DFT results

## monoclinic Mn2TaN3 (Cc)
r²SCAN results
cell volume per atom: 12.9 Å³ per atom

## tetragonal KAgSe (P4/nmm)
r²SCAN results
formation energy per atom: -0.80 eV/atom

## SrCaPd (R3m)
r²SCAN results
formation energy per atom: -0.41 eV/atom

## cubic KOsCl6 (F-43m)
HSE06 results
calculated bandgap energy: 2.03 eV